Simulation summary

- HI on I-precovered (6.7 nm⁻²) Ni-terminated δ-Ni₂Si(100), b<a<c, 1.05 nm² cell: rev-vdW-DF2 nearest surface Ni distance from adsorbate I 2.56 Å, internal I-H bond length of the adsorbate 1.71 Å